When Co10 Fe2 Mn2 Ni1 Pd1 in No. 139 (+2% (001) biaxial strain, out-of-plane dimension fixed) is calculated with MACE-MPA-0 (machine-learned potential), the strain energy E$_s$ is 9.173 meV atom⁻¹ and the average in-plane stress (tensile positive) is 6.106 GPa. When HfZrWMo3 in R3m (+3% biaxial strain in the (0001) plane, other dimensions held) is calculated with DFT (r2SCAN), the density of states N(E) averaged over approximately E$_F$ ± 0.2 eV is 0.483 states/eV per atom. We ran DFT (PBE) on Cd4 Hf1 O8 Sn1 in No. 10 (biaxially strained by -1% in the (010) plane) (remark: doubtful) and found that its hole effective mass (harmonic mean over directions) is 1.601 m0. When a 2D form of Nb1 S1 Se1 (uniaxial strain of +1.5% in the sheet plane, transverse to the shortest primitive vector) is calculated with DFT (r2SCAN), the density of states N(E) averaged over approximately E$_F$ ± 0.2 eV is 0.891 states/eV per atom.